Simulation summary

Within HSE12s, K2Li2SrP2 in R-3m (-3% biaxial strain in the (0001) plane, other dimensions held) is found to have a theoretical band gap of 0.00 eV.
Within LDA, In3NbP2Cl2 in Fmm2 is found to have a density of states within about 0.2 eV of the Fermi level of 0.121 states/eV per atom.
Al2B6N5P3 in P3m1 (-1% uniaxial strain along [1-100]) was studied in SevenNet-0 (machine-learned potential), where its energy relative to the unstrained cell equals 0.369 meV/atom and its uniaxial stress, positive in tension equals -1.471 GPa.
Ta2NbGe3C6 in P3m1 was studied in MACE-MPA-0 (machine-learned potential), where its shear modulus (Hill average) equals 59.10 GPa, its Young's modulus (Hill average) equals 160.5 GPa, its elastic constant C11 equals 289.8 GPa, its elastic constant C12 equals 126.9 GPa, its elastic constant C13 equals 143.2 GPa and its elastic constant C33 equals 289.2 GPa.